Computed values

compound; symmetry; system; theory; result
monoclinic CrV3O8 (chromium vanadium oxide); C2; -; r²SCAN+U; "shear modulus 78 GPa; Young's modulus 197 GPa"
Hg2AuGaTe4; I-42m; -; r²SCAN+rVV10; volume 32 Å³ per atom
tetragonal H5IrO4Th3; P4/mbm; -; r²SCAN+rVV10, under hydrostatic pressure; bulk modulus under hydrostatic pressure 151 GPa
orthorhombic W-Ni-Cu compound WNi3Cu2; Pmc21; -; DFT-r2SCAN; formation energy 0.0 eV per atom
rhombohedral Co-Ni-Cu compound Co3NiCu6; R3m; u: 6.7, double counting: fixed, bands: pbesol, kelvin: 600; PBEsol+DMFT at 600 K with U = 6.7 eV and a fixed double counting; magnetic ions' share of the states at the poorer edge of the gap by DMFT, taken as 0 if there is no gap or a wide band sets it 0.00 %
cubic Fe-Co compound Fe5Co3; Im-3m; -; DFT-r2SCAN; bulk modulus 206 GPa
orthorhombic NiInAlO4 (nickel indium aluminum oxide); P2221; -; r²SCAN+U; formation energy -2.2 eV per atom
YZnGaO4; C2/m; -; DFT-r2SCAN; volume 12 Å³ per atom
triclinic Sc2Ta2N (scandium tantalum nitride); P-1; -; DFT-r2SCAN; "density 9.22 g/cm³; energy above competing phases 74 meV/atom; cohesive energy 6.56 eV/atom; states at Fermi level 0.73 per eV per atom"
orthorhombic Ba2Y2S5 (barium yttrium sulfide); Pmc21; -; DFT-r2SCAN; volume 27 Å³ per atom
Be2CON2; Pmn21; -; DFT-r2SCAN; bulk modulus 217 GPa
monoclinic BeC2CaO6; C2; -; HSEsol; magnetic moment 0.0 μB per atom
SrZnS2; P21/c; -; DFT-r2SCAN; calculated least direct gap 3.06 eV
Pd6GaSb2; P-62m; -; DFT-r2SCAN; "density 10.65 g/cm³; energy above competing phases -22 meV/atom; cohesive energy 4.15 eV/atom; states at Fermi level 0.17 per eV per atom"
triclinic Mg2MoSe3 (magnesium molybdenum selenide); P1; -; r²SCAN+rVV10; "density 5.14 g/cm³; energy above competing phases 284 meV/atom; cohesive energy 3.84 eV/atom"
trigonal dititanium carbide; R-3m; -; DFT-r2SCAN; formation energy -0.7 eV per atom